{"formula": "amorphous InGaZnO4 (cooled at 3 K/ps)", "case": "O atom (bonded to 3 In; 3.74 Å from the defect) at interstitial H (charge -1; as a hydroxyl; nearest metals Zn at 2.3 Å, Ga at 2.3 Å, In at 2.5 Å, Ga at 2.8 Å and In at 2.8 Å)", "xc": "r²SCAN", "remark": "such values missed their lab check; a learned potential made the glass; it may ionize in a larger cell; metals trap two of the electrons, and in HSE06 such forms are almost never as stable as charge +1", "¹⁷O quadrupolar coupling constant C_Q [MHz]": 4.34, "electric-field-gradient (EFG) asymmetry η": 0.49}
{"formula": "indium zinc oxide (amorphous, 1 In per 1 Zn)", "case": "O atom (bonded to 1 In and 3 Zn; 3.23 Å from the defect) at an O vacancy holding one H (charge -1; as H on metal; the missing O was bonded to 3 In and 1 Zn; nearest metals In at 1.7 Å, In at 2.3 Å, In at 2.5 Å, In at 2.5 Å and Zn at 3.5 Å)", "xc": "HSE06 on r2SCAN geometries", "remark": "such values missed their lab check; a learned potential made the glass; it may ionize in a larger cell; metals trap two of the electrons, and in HSE06 such forms are almost never as stable as charge +1", "¹⁷O quadrupolar coupling constant C_Q [MHz]": 3.30}
{"formula": "amorphous phase of In-Ga-Zn-O with 3:2:1 cation stoichiometry", "case": "O atom (neighbours Ga at 1.91 Å (which has 4 O), In at 2.10 Å (6 O), In at 2.11 Å (5 O); 2.44 Å from the defect) at an O vacancy holding one H (charge -1; as H on metal; the missing O was bonded to 2 In and 2 Ga; nearest metals Ga at 2.0 Å, In at 2.1 Å, In at 2.2 Å, Ga at 2.2 Å and In at 3.5 Å)", "xc": "HSE06 on r2SCAN geometries", "remark": "such values missed their lab check; a learned potential made the glass; metals trap two of the electrons, and in HSE06 such forms are almost never as stable as charge +1", "¹⁷O quadrupolar coupling constant C_Q [MHz]": 2.84, "electric-field-gradient (EFG) asymmetry η": 0.84}
{"formula": "amorphous phase of In-Ga-Zn-O with 4:1:1 cation stoichiometry", "case": "O atom (bonded to 1 In, 1 Ga and 1 Zn; 3.13 Å from the defect) at interstitial H (charge +1; as a hydroxyl; nearest metals Ga at 2.4 Å, In at 2.7 Å, In at 2.7 Å, Ga at 2.9 Å and Ga at 3.1 Å)", "xc": "HSE06 on r2SCAN geometries", "remark": "such values missed their lab check; a learned potential made the glass", "¹⁷O quadrupolar coupling constant C_Q [MHz]": 4.72}
{"formula": "Ga2O3 (amorphous)", "case": "O atom (bonded to 3 Ga; to 4 Ga without the defect; 2.79 Å from the defect) at interstitial H (charge +1; as a hydroxyl; nearest metals Ga at 2.5 Å, Ga at 2.7 Å, Ga at 2.8 Å, Ga at 2.8 Å and Ga at 2.8 Å)", "xc": "r²SCAN", "remark": "such values missed their lab check; a learned potential made the glass; the sign means little, as η is near 1", "¹⁷O quadrupolar coupling constant C_Q [MHz]": 4.07, "electric-field-gradient (EFG) asymmetry η": 0.98}
{"formula": "amorphous phase of In-Ga-Zn-O with 3:1:1 cation stoichiometry", "case": "O atom (bonded to 4 In; 2.81 Å from the defect) at interstitial H (charge -1; as H on metal; nearest metals In at 1.8 Å, In at 2.2 Å, Ga at 2.9 Å, In at 3.0 Å and Zn at 3.7 Å)", "xc": "HSE06 on r2SCAN geometries", "remark": "such values missed their lab check; a learned potential made the glass; usually not the lowest form at this charge; includes a lasting rearrangement of the glass", "¹⁷O quadrupolar coupling constant C_Q [MHz]": 4.19}
{"formula": "gallium zinc oxide (amorphous, 5 Ga per 1 Zn)", "case": "O atom (bonded to 2 Ga and 1 Zn; 3.95 Å from the defect) at interstitial H (charge +1; as a hydroxyl; nearest metals Ga at 2.5 Å, Ga at 2.5 Å, Zn at 2.5 Å, Zn at 2.5 Å and Ga at 2.6 Å)", "xc": "r²SCAN", "remark": "such values missed their lab check; a learned potential made the glass; includes a lasting rearrangement of the glass", "¹⁷O quadrupolar coupling constant C_Q [MHz]": 5.39, "electric-field-gradient (EFG) asymmetry η": 0.39}
{"formula": "amorphous phase of In-Ga-Zn-O with 2:1:1 cation stoichiometry", "case": "O atom (bonded to 3 In and 1 Ga; to 2 In, 1 Ga and 1 Zn without the defect; 3.74 Å from the defect) at an O vacancy holding one H (charge -1; as H on metal; the missing O was bonded to 1 In, 1 Ga and 1 Zn; nearest metals Zn at 1.9 Å, In at 2.2 Å, Ga at 2.4 Å, Ga at 3.0 Å and Ga at 3.4 Å)", "xc": "LAK on r2SCAN geometries", "remark": "such values missed their lab check; a learned potential made the glass; metals trap two of the electrons, and in HSE06 such forms are almost never as stable as charge +1; includes a lasting rearrangement of the glass", "¹⁷O quadrupolar coupling constant C_Q [MHz]": 4.24}
{"formula": "amorphous In-Ga-Zn oxide (In:Ga:Zn = 5:1:6)", "case": "O atom (bonded to 1 In and 3 Zn; 3.60 Å from the defect) at interstitial H (charge -1; as a hydroxyl; nearest metals Zn at 2.4 Å, Zn at 2.5 Å, Zn at 2.5 Å, Ga at 2.7 Å and In at 2.8 Å)", "xc": "LAK on r2SCAN geometries", "remark": "such values missed their lab check; a learned potential made the glass; it may ionize in a larger cell; metals trap two of the electrons, and in HSE06 such forms are almost never as stable as charge +1; includes a lasting rearrangement of the glass", "¹⁷O quadrupolar coupling constant C_Q [MHz]": 1.58}
{"formula": "amorphous phase of In-Ga-Zn-O with 10:1:1 cation stoichiometry", "case": "O atom (bonded to 4 In; 3.00 Å from the defect) at interstitial H (charge +1; as a hydroxyl; nearest metals In at 2.6 Å, In at 2.7 Å, In at 2.7 Å, Ga at 2.9 Å and In at 3.0 Å)", "xc": "HSE06 on r2SCAN geometries", "remark": "such values missed their lab check; a learned potential made the glass; the sign means little, as η is near 1", "¹⁷O quadrupolar coupling constant C_Q [MHz]": 2.93}
{"formula": "amorphous phase of In-Ga-Zn-O with 5:1:3 cation stoichiometry", "case": "O atom (bonded to 1 In, 1 Ga and 1 Zn at 1.88 to 2.11 Å), quenched sample no. 3, free of defects", "xc": "r2SCAN with semicore states", "remark": "such values missed their lab check; a learned potential made the glass", "¹⁷O quadrupolar coupling constant C_Q [MHz]": 5.64}
{"formula": "amorphous phase of In-Ga-Zn-O with 3:1:2 cation stoichiometry", "case": "O atom (bonded to 2 In and 2 Zn; 2.55 Å from the defect) at an O vacancy holding one H (charge -1; as H on metal; the missing O was bonded to 3 In and 1 Zn; nearest metals Zn at 1.7 Å, In at 2.1 Å, In at 2.4 Å, In at 2.5 Å and In at 3.5 Å)", "xc": "r²SCAN", "remark": "such values missed their lab check; a learned potential made the glass; it may ionize in a larger cell; metals trap two of the electrons, and in HSE06 such forms are almost never as stable as charge +1", "¹⁷O quadrupolar coupling constant C_Q [MHz]": 3.53, "electric-field-gradient (EFG) asymmetry η": 0.56}
{"formula": "amorphous In-Zn oxide (In:Zn = 5:1)", "case": "O atom (bonded to 2 In and 1 Zn; to 3 In and 1 Zn without the defect; 3.12 Å from the defect) at an O vacancy holding one H (charge +1; as H on metal; the missing O was bonded to 1 In and 2 Zn; nearest metals In at 1.8 Å, Zn at 2.1 Å, Zn at 2.7 Å, In at 3.6 Å and In at 3.6 Å)", "xc": "HSE06 on r2SCAN geometries", "remark": "such values missed their lab check; a learned potential made the glass", "¹⁷O quadrupolar coupling constant C_Q [MHz]": 4.81}
{"formula": "amorphous In-Ga-Zn oxide (In:Ga:Zn = 1:1:4)", "case": "O atom (bonded to 1 In and 2 Zn; to 1 In and 3 Zn without the defect; 2.44 Å from the defect) at an O vacancy (charge 0; the missing O was bonded to 1 Ga and 3 Zn; nearest metals Zn at 1.5 Å, Ga at 1.6 Å, Zn at 2.2 Å, Zn at 2.6 Å and Zn at 2.8 Å)", "xc": "r²SCAN", "remark": "such values missed their lab check; a learned potential made the glass; includes a lasting rearrangement of the glass; the sign means little, as η is near 1", "¹⁷O quadrupolar coupling constant C_Q [MHz]": 4.62, "electric-field-gradient (EFG) asymmetry η": 0.93}
{"formula": "amorphous In-Ga-Zn oxide (In:Ga:Zn = 4:2:3)", "case": "O atom (bonded to 2 In and 1 Ga; 2.48 Å from the defect) at interstitial H (charge -1; as H on metal; nearest metals In at 1.8 Å, In at 2.1 Å, Zn at 2.5 Å, Ga at 2.5 Å and Zn at 3.2 Å)", "xc": "r²SCAN", "remark": "such values missed their lab check; a learned potential made the glass; usually not the lowest form at this charge", "¹⁷O quadrupolar coupling constant C_Q [MHz]": 4.76, "electric-field-gradient (EFG) asymmetry η": 0.34}
{"formula": "amorphous phase of In-Ga-Zn-O with 2:2:1 cation stoichiometry", "case": "O atom (bonded to 1 In and 2 Ga at 1.86 to 2.24 Å), quenched sample no. 2, free of defects", "xc": "r²SCAN", "remark": "such values missed their lab check; a learned potential made the glass", "¹⁷O quadrupolar coupling constant C_Q [MHz]": -3.21, "electric-field-gradient (EFG) asymmetry η": 0.71}